{"formula": "a-InGaZnO₄ obtained at a quenching rate of 3 K ps⁻¹", "case": "In atom (with a share of the trapped electrons; neighbours O at 2.11, 2.21, 2.23 and 2.35 Å; nearest metal Zn at 2.58 Å; 2.5 Å from the defect) at interstitial H (charge -1; as a hydroxyl; nearest metals In at 2.5 Å, In at 2.5 Å, In at 2.7 Å, Zn at 2.8 Å and Zn at 2.8 Å)", "xc": "HSE06 on r²SCAN geometries", "remark": "such values missed their lab check, which had only other elements; a learned potential made the glass; it may ionize in a larger cell; metals trap two of the electrons, and in HSE06 such forms are almost never as stable as charge +1; includes a lasting rearrangement of the glass", "¹¹⁵In quadrupolar coupling constant C_Q [MHz]": -346, "electric field gradient asymmetry parameter": 0.58}
{"formula": "amorphous In-Ga-Zn oxide (In:Ga:Zn = 10:1:1)", "case": "In atom (bonded to 6 O at 2.11 to 2.41 Å), defect-free, quenched sample 4", "xc": "DFT (r2SCAN)", "remark": "such values missed their lab check, which had only other elements; a learned potential made the glass", "¹¹⁵In quadrupolar coupling constant C_Q [MHz]": 214, "electric field gradient asymmetry parameter": 0.89}
{"formula": "amorphous In-Ga oxide (In:Ga = 2:1)", "case": "In atom (bonded to 5 O at 2.05 to 2.22 Å), defect-free, quenched sample 2", "xc": "r²SCAN with semicore states", "remark": "such values missed their lab check, which had only other elements; a learned potential made the glass", "¹¹⁵In quadrupolar coupling constant C_Q [MHz]": -337}
{"formula": "amorphous indium zinc oxide with an atomic In:Zn ratio of 1:1", "case": "In atom (bonded to 5 O at 2.00 to 2.30 Å), defect-free, melt-quenched sample 1", "xc": "HSE06 on r²SCAN geometries", "remark": "such values missed their lab check, which had only other elements; a learned potential made the glass", "¹¹⁵In quadrupolar coupling constant C_Q [MHz]": -310}
{"formula": "amorphous indium zinc oxide with an atomic In:Zn ratio of 2:1", "case": "In atom (with a share of the trapped electrons; neighbours O at 2.21, 2.22, 2.25 and 2.36 Å; nearest metal Zn at 2.72 Å; 1.84 Å from the defect) at an O vacancy holding one H (charge -1; as H on metal; the missing O was bonded to 3 In and 1 Zn; nearest metals Zn at 1.8 Å, In at 1.8 Å, In at 2.2 Å, Zn at 2.9 Å and In at 3.2 Å)", "xc": "HSE06 on r²SCAN geometries", "remark": "such values missed their lab check, which had only other elements; a learned potential made the glass; it may ionize in a larger cell; metals trap two of the electrons, and in HSE06 such forms are almost never as stable as charge +1", "¹¹⁵In quadrupolar coupling constant C_Q [MHz]": -340, "electric field gradient asymmetry parameter": 0.83}
{"formula": "amorphous indium zinc oxide with an atomic In:Zn ratio of 1:5", "case": "In atom (bonded to 5 O; 3.49 Å from the defect) at an O vacancy holding one H (charge -1; as H on metal; the missing O was bonded to 3 In; nearest metals In at 2.1 Å, In at 2.1 Å, In at 2.3 Å, In at 3.5 Å and Zn at 3.5 Å)", "xc": "DFT (r2SCAN)", "remark": "such values missed their lab check, which had only other elements; a learned potential made the glass; it may ionize in a larger cell; metals trap two of the electrons, and in HSE06 such forms are almost never as stable as charge +1", "¹¹⁵In quadrupolar coupling constant C_Q [MHz]": 308, "electric field gradient asymmetry parameter": 0.28}
{"formula": "amorphous oxide with a metal composition of In:Ga:Zn = 1:3:2", "case": "In atom (with a share of the trapped electrons; neighbours O at 2.07, 2.18, 2.26 and 2.29 Å; nearest metal Ga at 2.70 Å; 1.71 Å from the defect) at an O vacancy (charge 0; the missing O was bonded to 2 In and 1 Ga; nearest metals Ga at 1.6 Å, In at 1.7 Å, In at 2.2 Å, Zn at 2.7 Å and Ga at 2.7 Å)", "xc": "HSE06 on r²SCAN geometries", "remark": "such values missed their lab check, which had only other elements; a learned potential made the glass", "¹¹⁵In quadrupolar coupling constant C_Q [MHz]": 408, "electric field gradient asymmetry parameter": 0.34}
{"formula": "amorphous oxide with a metal composition of In:Ga:Zn = 2:1:1", "case": "In atom (bonded to 6 O at 2.12 to 2.41 Å), defect-free, melt-quenched sample 4", "xc": "HSE06 on r²SCAN geometries", "remark": "such values missed their lab check, which had only other elements; a learned potential made the glass; the sign means little, as η is near 1", "¹¹⁵In quadrupolar coupling constant C_Q [MHz]": 138}
{"formula": "amorphous oxide with a metal composition of In:Ga:Zn = 3:2:1", "case": "In atom (bonded to 5 O and 1 H; to 5 O without the defect; 1.92 Å from the defect) at interstitial H (charge -1; as H on metal; nearest metals In at 1.9 Å, In at 1.9 Å, Zn at 2.7 Å, In at 3.2 Å and In at 3.3 Å)", "xc": "HSE06 on r²SCAN geometries", "remark": "such values missed their lab check, which had only other elements; a learned potential made the glass; usually not the lowest form at this charge", "¹¹⁵In quadrupolar coupling constant C_Q [MHz]": 199}
{"formula": "amorphous In-Ga-Zn oxide (In:Ga:Zn = 5:1:3)", "case": "In atom (bonded to 6 O; 3.72 Å from the defect) at an O vacancy holding two H (charge +2; as one H on metal and a hydroxyl; the missing O was bonded to 3 In and 1 Ga; nearest metals Ga at 1.8 Å, In at 2.3 Å, In at 2.3 Å, In at 2.3 Å and In at 3.5 Å)", "xc": "HSE06 on r²SCAN geometries", "remark": "such values missed their lab check, which had only other elements; a learned potential made the glass", "¹¹⁵In quadrupolar coupling constant C_Q [MHz]": -214}
{"formula": "amorphous oxide with a metal composition of In:Ga:Zn = 1:3:6", "case": "In atom (bonded to 5 O; to 6 O without the defect; 2.02 Å from the defect) at an O vacancy (charge +2; the missing O was bonded to 2 In, 1 Ga and 1 Zn; nearest metals In at 2.0 Å, Zn at 2.2 Å, Ga at 2.3 Å, In at 2.7 Å and Zn at 3.3 Å)", "xc": "DFT (r2SCAN)", "remark": "such values missed their lab check, which had only other elements; a learned potential made the glass; includes a lasting rearrangement of the glass", "¹¹⁵In quadrupolar coupling constant C_Q [MHz]": -358, "electric field gradient asymmetry parameter": 0.12}
{"formula": "amorphous In-Ga-Zn oxide (In:Ga:Zn = 5:1:6)", "case": "In atom (with a share of the trapped electrons; neighbours O at 2.09, 2.12, 2.19 and 2.25 Å; nearest metal Zn at 3.02 Å; 2.27 Å from the defect) at an O vacancy (charge 0; the missing O was bonded to 2 In and 2 Zn; nearest metals Zn at 2.1 Å, In at 2.3 Å, Zn at 2.3 Å, In at 2.5 Å and Zn at 2.9 Å)", "xc": "LAK on r²SCAN geometries", "remark": "such values missed their lab check, which had only other elements; a learned potential made the glass; it may ionize in a larger cell", "¹¹⁵In quadrupolar coupling constant C_Q [MHz]": 194, "electric field gradient asymmetry parameter": 0.80}
{"formula": "amorphous indium gallium oxide with an atomic In:Ga ratio of 3:1", "case": "In atom (bonded to 6 O; 3.34 Å from the defect) at interstitial H (charge -1; as a hydroxyl; nearest metals Ga at 2.4 Å, Ga at 2.5 Å, In at 2.7 Å, Ga at 2.8 Å and In at 3.0 Å)", "xc": "DFT (r2SCAN)", "remark": "such values missed their lab check, which had only other elements; a learned potential made the glass; it may ionize in a larger cell; metals trap two of the electrons, and in HSE06 such forms are almost never as stable as charge +1; includes a lasting rearrangement of the glass", "¹¹⁵In quadrupolar coupling constant C_Q [MHz]": 251, "electric field gradient asymmetry parameter": 0.75}
{"formula": "amorphous indium gallium oxide with an atomic In:Ga ratio of 1:1", "case": "In atom (bonded to 6 O; 3.23 Å from the defect) at an O vacancy (charge 0; the missing O was bonded to 1 In and 2 Ga; nearest metals Ga at 1.6 Å, In at 1.6 Å, Ga at 2.7 Å, Ga at 3.0 Å and In at 3.2 Å)", "xc": "LAK on r²SCAN geometries", "remark": "such values missed their lab check, which had only other elements; a learned potential made the glass; the sign means little, as η is near 1", "¹¹⁵In quadrupolar coupling constant C_Q [MHz]": 184}
{"formula": "amorphous oxide with a metal composition of In:Ga:Zn = 3:1:2", "case": "In atom (bonded to 6 O; 2.57 Å from the defect) at an O vacancy (charge 0; the missing O was bonded to 3 In; nearest metals In at 1.3 Å, In at 1.9 Å, In at 2.6 Å, In at 3.6 Å and Zn at 3.8 Å)", "xc": "HSE06 on r²SCAN geometries", "remark": "such values missed their lab check, which had only other elements; a learned potential made the glass", "¹¹⁵In quadrupolar coupling constant C_Q [MHz]": -300}
{"formula": "amorphous oxide with a metal composition of In:Ga:Zn = 4:2:3", "case": "In atom (neighbours O at 2.01, 2.08, 2.23 and 2.31 Å; H at 1.84 Å; nearest metal Ga at 3.10 Å; 1.84 Å from the defect) at an O vacancy holding two H (charge +2; as one H on metal and a hydroxyl; the missing O was bonded to 3 In; nearest metals In at 2.0 Å, In at 2.2 Å, In at 2.2 Å, Ga at 3.0 Å and Zn at 3.1 Å)", "xc": "HSE06 on r²SCAN geometries", "remark": "such values missed their lab check, which had only other elements; a learned potential made the glass", "¹¹⁵In quadrupolar coupling constant C_Q [MHz]": 323, "electric field gradient asymmetry parameter": 0.87}